First-principles data

V5Mo3(110) surface [P4/mmm], 8.5 Å film by r²SCAN => mean distance to the nearest neighbour 2.528 Å, distance between the film's outermost nuclei 6.447 Å, shortest distance between two atoms 2.486 Å
La3GaSi(010) surface [P21/m], 9.7 Å film by GGA-PBEsol => mean distance to the nearest neighbour 2.828 Å, distance between the film's outermost nuclei 7.456 Å, shortest distance between two atoms 2.472 Å
CoNi2Cu(110) surface [P4/mmm], 3.5 Å film by GGA-PBEsol => mean distance to the nearest neighbour 2.359 Å, distance between the film's outermost nuclei 1.750 Å, shortest distance between two atoms 2.322 Å
Ag4CuIn3(11-20) surface [P3m1], 6.1 Å film by r²SCAN => mean distance to the nearest neighbour 2.715 Å, distance between the film's outermost nuclei 5.253 Å, shortest distance between two atoms 2.458 Å
Co2Pd2Ni(110) surface [I4mm], 5.5 Å film by r²SCAN => mean distance to the nearest neighbour 2.437 Å, distance between the film's outermost nuclei 4.002 Å, shortest distance between two atoms 2.335 Å
Sr2CoPtO6(100) surface [I4/m], 5.2 Å film by GGA-PBEsol => mean distance to the nearest neighbour 1.932 Å, distance between the film's outermost nuclei 4.825 Å, shortest distance between two atoms 1.650 Å
Sc4Co2Au(0001) surface [R-3m], 21.3 Å film by r²SCAN => mean distance to the nearest neighbour 2.675 Å, distance between the film's outermost nuclei 19.97 Å, shortest distance between two atoms 2.600 Å
Ti5Co6Ni(001) surface [Immm], 17.8 Å film by r²SCAN => mean distance to the nearest neighbour 2.426 Å, distance between the film's outermost nuclei 16.35 Å, shortest distance between two atoms 2.292 Å
LaRhNiGa2(100) surface [P4/nmm], 4.3 Å film by r²SCAN => mean distance to the nearest neighbour 2.443 Å, distance between the film's outermost nuclei 3.271 Å, shortest distance between two atoms 2.365 Å
ordered LiTe0.5S1.5(010) surface [P21/c], 5.7 Å film by GGA-PBEsol => mean distance to the nearest neighbour 2.313 Å, distance between the film's outermost nuclei 5.348 Å, shortest distance between two atoms 2.088 Å
Zr2BiO2(101) surface [I4/mmm], 10.6 Å film by r²SCAN => mean distance to the nearest neighbour 2.284 Å, distance between the film's outermost nuclei 9.052 Å, shortest distance between two atoms 1.987 Å
ThAu2Si2(100) surface [I4/mmm], 6.5 Å film by r²SCAN => mean distance to the nearest neighbour 2.597 Å, distance between the film's outermost nuclei 4.594 Å, shortest distance between two atoms 2.329 Å